r2SCAN on r2SCAN+rVV10 geometries gives a surface Cl atom (bonded to Si of the adsorbate; 3.0 Å above the adsorbate-free surface's top heavy atom) beside reacted Si2H6 (split into SiH3 (on Si) and ClH3Si (with Cl from the slab, with no bond to the surface)) on Si(111):Cl with a single Cl on every topmost Si atom (adsorption density 0.87 nm⁻²) (remark: other products may be lower) a ground-state partial charge on Cl from Bader analysis of -0.76 e and a QTAIM charge of Cl in the presence of the core hole, including the hole's charge of 0.04 e. r2SCAN on r2SCAN+rVV10 geometries gives a Cl atom (in ClH2Si; bonded to Si; accepting an H bond from O) of the adsorbed product of the step O-H* + SiH2Cl2 → O-SiH2Cl* + HCl on (2×1)-reconstructed Ge(100) surface with one Ge–OH and one Ge–H per dimer, all Ge–OH on the same side of the row (adsorption density 0.78 nm⁻²) (remark: the product may have lower forms) a ground-state partial charge on Cl from Bader analysis of -0.78 e, a QTAIM charge of Cl in the presence of the core hole, including the hole's charge of -0.01 e and a Bader electrons gained by the adsorbate upon core-hole creation (overestimates the charge transfer) of 0.15. r2SCAN on r2SCAN+rVV10 geometries gives a Cl atom (bonded to Zr of the surface) of reacted MoO2Cl2 (split into ClMoO2 (on O and Zr) and Cl (on Zr)) on clean (001)-oriented monoclinic ZrO₂ surface (adsorption density 0.93 nm⁻²) (remark: the surface is metastable, as it has a lower form; other products may be lower) a ground-state partial charge on Cl from Bader analysis of -0.65 e, a QTAIM charge of Cl in the presence of the core hole, including the hole's charge of 0.06 e and a Bader electrons gained by the adsorbate upon core-hole creation (overestimates the charge transfer) of 0.26. r2SCAN on r2SCAN+rVV10 geometries gives a Cl atom (in Cl3Hf; bonded to Hf) of the adsorbed product of the step HfCl4 → HfCl3* + Cl* on W(110), with half a layer of O in threefold hollows (2×1) (coverage 0.88 per nm²) (remark: the product may have lower forms) a ground-state partial charge on Cl from Bader analysis of -0.61 e, a QTAIM charge of Cl in the presence of the core hole, including the hole's charge of 0.02 e and a Bader electrons gained by the adsorbate upon core-hole creation (overestimates the charge transfer) of 0.68.